With r2SCAN, we obtain for an O atom (bonded to 1 In, 1 Ga and 1 Zn; 2.96 Å from the defect) at interstitial H (charge -1; as H on metal; nearest metals Zn at 1.6 Å, Ga at 2.0 Å, Zn at 3.0 Å, Zn at 3.1 Å and In at 3.2 Å) in low-density amorphous InGaZnO4 (5.53 g/cm³) (remark: not checked against measurements; a learned potential made the glass; usually not the lowest form at this charge; without the cell's charged background, about 0.2 eV higher per unit of positive charge; with the core hole its sign may differ) an O 1s BE shift (initial state only) vs. mean O BE of the defect-free film of -0.48 eV and an O 1s binding energy shift without final-state effects, relative to the same atom in the absence of the defect of -0.22 eV.
With r2SCAN, we obtain for an O atom (bonded to 4 In; 3.07 Å from the defect) at interstitial H (charge +1; as a hydroxyl; nearest metals In at 2.5 Å, In at 2.7 Å, In at 2.8 Å, In at 2.8 Å and In at 2.9 Å) in In-Zn-O in the amorphous phase (In:Zn at. ratio 5:1) (remark: not checked against measurements; a learned potential made the glass; without the cell's charged background, about 0.2 eV higher per unit of positive charge; with the core hole its sign may differ) an O 1s BE shift (initial state only) vs. mean O BE of the defect-free film of 0.03 eV and an O 1s binding energy shift without final-state effects, relative to the same atom in the absence of the defect of -0.05 eV.
Calculations on an O atom (bonded to 1 Ga and 2 Zn; 3.30 Å from the defect) at interstitial H (charge -1; as H on metal; nearest metals Zn at 1.7 Å, Zn at 1.7 Å, Zn at 2.4 Å, Zn at 3.1 Å and In at 3.1 Å) in amorphous multicomponent oxide with In, Ga and Zn cations in a mole ratio of 1:3:2 with r2SCAN (remark: not checked against measurements; a learned potential made the glass; usually not the lowest form at this charge; without the cell's charged background, about 0.2 eV higher per unit of positive charge; with the core hole its sign may differ) yield an O 1s BE shift (initial state only) vs. mean O BE of the defect-free film of -0.49 eV and an O 1s binding energy shift without final-state effects, relative to the same atom in the absence of the defect of -0.23 eV.
Calculations on an O atom (bonded to 4 Zn; 3.16 Å from the defect) at an O vacancy holding one H (charge +1; as H on metal; the missing O was bonded to 1 Ga and 2 Zn; nearest metals Ga at 1.7 Å, Zn at 1.9 Å, Zn at 2.9 Å, Ga at 3.4 Å and Zn at 3.4 Å) in amorphous multicomponent oxide with In, Ga and Zn cations in a mole ratio of 1:1:4 with r2SCAN (remark: not checked against measurements; a learned potential made the glass; without the cell's charged background, about 0.2 eV higher per unit of positive charge; with the core hole its sign may differ) yield an O 1s BE shift (initial state only) vs. mean O BE of the defect-free film of -0.18 eV and an O 1s binding energy shift without final-state effects, relative to the same atom in the absence of the defect of 0.15 eV.
Calculations on an O atom (bonded to 3 In and 1 Ga; 3.66 Å from the defect) at an O vacancy holding two H (charge +2; as one H on metal and a hydroxyl; the missing O was bonded to 1 In, 1 Ga and 2 Zn; nearest metals Zn at 1.7 Å, Ga at 2.0 Å, Zn at 2.1 Å, In at 3.0 Å and Ga at 3.4 Å) in amorphous multicomponent oxide with In, Ga and Zn cations in a mole ratio of 3:1:2 with r2SCAN (remark: not checked against measurements; a learned potential made the glass; includes a lasting rearrangement of the glass; without the cell's charged background, about 0.2 eV higher per unit of positive charge; with the core hole its sign may differ) yield an O 1s BE shift (initial state only) vs. mean O BE of the defect-free film of 0.06 eV and an O 1s binding energy shift without final-state effects, relative to the same atom in the absence of the defect of 0.21 eV.